Computed values

The (10-11) facet of 211 MAX phase vanadium aluminum carbide (outermost layer a half layer of C, subsurface Al) was studied in r2SCAN meta-GGA, where its E_vac − EF equals 4.5 eV.
Within r²SCAN with HSE06 band edges, a Li substitutional on Mg (Li_{Mg}) in magnesium boron nitride (space group P63/mmc, no. 194) (crystallographic site 4f, x/a = 1/3, y/b = 2/3, z/c = 0.12) (remark: further charges may be stable) is found to have a number of unpaired electrons in the 0 charge state of 1 and a number of unpaired electrons in the -1 charge state of 0.00.
Within r²SCAN+rVV10, the (10-1) surface of BS2 (space group P21/c) (ending in S (out of BS) over 2 S, B (out of BS), S, B, B, S and BS, from the bulk band edges) is found to have an IP of 6.0 eV.
The (100) facet of Heusler ScCu2Ga (outermost layer 2 Cu, subsurface ScGa and, on the other side, outermost layer ScGa, subsurface 2 Cu) was studied in r2SCAN meta-GGA, where its surface energy γ̄ (mean of top and bottom surfaces) equals 1.71 J/m² and its mean direction-averaged surface stress (tensile positive) equals 2.7 N/m.
The (010) facet of Cu3 O1 P1 Se3 (space group Cm, no. 8) (outermost layer CuPOSe, subsurface Cu) was studied in r2SCAN meta-GGA, where its E_vac − EF equals 5.5 eV.
A Zn–Zn defect pair (Zn_{Ga}–Zn_{Ga}) in beta-gallia (space group C2/m, no. 12) was studied in r2SCAN meta-GGA (remark: the host may rearrange around Zn_Ga–Zn_Ga(+1)), where its (+/0) donor level above the valence band equals -0.01 eV.
A Ga–In defect pair (Ga_{Sn}–In_{Sn}) in rutile stannic oxide (space group P42/mnm, no. 136) was studied in HSE06 hybrid DFT, where its (-/2-) double acceptor level above the valence band equals 1.36 eV and its (-/2-) double acceptor level below the conduction band equals 1.48 eV.
Within r2SCAN meta-GGA, the (010) facet of Ba2 O5 Sc2 (space group Pbam, no. 55) (outermost layer O, subsurface BaSc) is found to have an energy of the lowest unoccupied surface state below the CBM of 0.30 eV and an isotropic surface stress f (tensile positive) of -0.6 N/m.
The (001) facet of ordered Hf0.25Zr0.75O2 (space group I-42m, no. 121) (outermost layer 2 O, subsurface HfZr and, on the other side, outermost layer 2 O, subsurface 2 Zr) was studied in r2SCAN meta-GGA, where its surface energy γ̄ (mean of top and bottom surfaces) equals 1.42 J/m², its energy of filled surface states above the top of the valence band equals 0.69 eV, its energy of the lowest unoccupied surface state below the CBM equals 0.20 eV and its mean direction-averaged surface stress (tensile positive) equals 2.3 N/m.
A randomly substituted solid solution of (InxGa1−x)2O3 (x = 0.75) (space group R-3c, no. 167) was studied in r2SCAN meta-GGA, where its cell volume per atom equals 12 Å³ per atom.
A small hole polaron in N2 S3 Y4 (space group Pnnm, no. 58) was studied in r2SCAN meta-GGA, where its energy gain of the trapped state over the delocalized state equals 0.10 eV, its trap level above the valence band edge equals 0.60 eV and its lattice distortion energy equals 0.50 eV.
S migration by the vacancy mechanism in SrTiO3 (tetragonal, on O's site, paired with a vacancy of O, charge +2) was studied in CCSD(T) embedded in RPA+ (remark: this method missed its lab check), where its barrier to long-range migration in 3D equals 1.07 eV.
Within r²SCAN+rVV10, the (130) facet of C10H8N6Se2Zn (space group Cmce, no. 64) (outermost layer H, subsurface HSe, 2 C (out of C4H2N), N, C, CH (out of C4H2N), H, N, Zn, HSe, C3HN (out of C4H2N), N, C, N, C3H2N (out of C4H2N), Se (out of HSe), H, N, Zn, N and HSe and, on the other side, outermost layer H, subsurface H (out of HSe), C (out of C4H2N), C, CH (out of C4H2N), H, N, HSe, C3HN (out of C4H2N), N, C, C2H2N (out of C4H2N), H, N, Zn, N and HSe) is found to have a surface energy γ̄ (mean of top and bottom surfaces) of 0.19 J/m², an energy of filled surface states above the top of the valence band of 0.22 eV and a mean direction-averaged surface stress (tensile positive) of 0.0 N/m.
Within r²SCAN+rVV10, the (10-14) facet of rhombohedral antimony triiodide (outermost layer a half layer of I, subsurface SbI2) is found to have a surface energy σ of 0.2 J/m².
Within r2SCAN meta-GGA, the (010) facet of ν-samarium borate (outermost layer O, subsurface O and Sm) is found to have an outward shift δz of outer O atoms with respect to mid-slab of 0.04 Å.
Al on Si's site in Ag2SiO3 (space group P212121) was studied in r²SCAN with HSE06 band edges (remark: further charges may be stable), where its zero-phonon line (ZPL) for electron capture at q = 0 equals 1.22 eV, its relaxation energy for electron capture in charge state 0 equals 0.54 eV, its average phonon energy ⟨ħω⟩ for electron trapping at a defect of charge 0 equals 60 meV, its lower bound on the electron–phonon coupling strength (Huang–Rhys S) for electron capture at defect charge 0 equals 9.1, its classical barrier for nonradiative electron capture in the 0 charge state equals 0.21 eV and its Eem (radiative e⁻ capture, initial charge 0) equals 0.68 eV.
Within r2SCAN meta-GGA, the (10-11) facet of Cu1 Ni1 (space group P63/mmc, no. 194) (outermost layer a half layer of Cu, subsurface Ni) is found to have an isotropic surface stress f (tensile positive) of 1.6 N/m.
A Te-site vacancy (V_{Te}) in Ge1 O6 Te2 (space group P21/c, no. 14) was studied in HSE06 hybrid DFT, where its (+/0) donor level above the valence band equals 2.12 eV, its (+/0) donor level below the conduction band equals 3.25 eV, its (0/-) acceptor level above the valence band equals 2.36 eV and its (0/-) acceptor level below the conduction band equals 3.02 eV.
The (001) facet of Ba2 In3 Rh2 (space group C2/m, no. 12) (outermost layer a half layer of In, subsurface Rh) was studied in r2SCAN meta-GGA, where its outward shift δz of outer In atoms with respect to mid-slab equals -0.23 Å.
The (100) surface of AgSnO(PO4) (space group C2/c) (ending in O over O and AgSnOP, from the bulk band edges) was studied in r2SCAN meta-GGA, where its CBM depth below vacuum equals 4.3 eV.
Within r2SCAN meta-GGA, the (101) surface of YAuAl3 (space group I4mm) (ending in half a plane of Y over Al) is found to have a surface energy γ̄ (mean of top and bottom surfaces) of 1.44 J/m² and a mean direction-averaged surface stress (tensile positive) of 0.9 N/m.
Within r2SCAN meta-GGA, the (130) facet of B1 N2 Zr4 (space group Cmcm, no. 63) (outermost layer ZrB, subsurface 2 Zr) is found to have a surface energy σ of 1.9 J/m².
Within r²SCAN+rVV10, the (001) facet of CH3NH3AsO2·H2O (space group P21, no. 4) (outermost layer H, subsurface O) is found to have an outward shift δz of outer H atoms with respect to mid-slab of 0.14 Å.
Within HSE06 hybrid DFT, a randomly substituted solid solution of HfxZr1−xS2 (x = 0.114) (space group P-3m1, no. 164) is found to have a calculated VBM–CBM gap of 1.7 eV.